Computed values

According to GAM, A15 V3Sn (space group Pm-3n) has a lowest optical phonon frequency at Γ (imaginary shown as negative) of 115.2 cm^-1. At the PET-MAD-S 1.6 (machine-learned potential) level, HfSnO4 (space group Cmmm) (at 3 GPa) shows a lowest optical phonon frequency at Γ (imaginary shown as negative) of 109.8 cm^-1, a lattice thermal conductivity (κ_xx + κ_yy + κ_zz)/3 at 300 K of 32.31 W/mK and a mean phonon thermal conductivity κ_ph at 300 K, excluding phonon-isotope scattering of 32.95 W/mK.